crystal	symmetry	system	functional	γ_surf [J m-2]
CdZn4S5	Imm2	(100) surface	r²SCAN	0.51
NaPtPb2	Cmcm	(130)-oriented surface	r²SCAN	0.47
BaSn3S4	P21/m	(210)-oriented surface	r²SCAN+rVV10	0.39
InAlN2	Pmc21	(130)-oriented surface	r²SCAN	1.86
Fe13Ge2	P-1	(-211)-oriented surface	GGA-PBEsol	2.54
Y4GeS3	R-3m	(01-15)-oriented surface	r²SCAN	0.90
Ti3AlO	Cmcm	(130)-oriented surface	r²SCAN	1.81
MgZn2Te3	Cc	(010)-oriented surface, different surface termination	r²SCAN	0.35
Hf5ZnSb3	P63/mcm	(11-20)-oriented surface	r²SCAN	1.51
BeGeN2	Pna21	(100)-oriented surface	r²SCAN+rVV10	2.42
AlN	-	(10-10)-oriented surface	r²SCAN+rVV10	2.62
Sc2Ni3Ga5	Cmc21	(010) surface, no spin	r²SCAN	1.43
Ba3Ca2Si2N6	C2/c	(110)-oriented surface	r²SCAN	0.82
CaMoO3	Pnma	(121)-oriented surface	r²SCAN	1.40
RbZnSn3	Cmcm	(131)-oriented surface	r²SCAN	0.42
Cu2GaAlS4	I-4	(100)-oriented surface	r²SCAN	0.99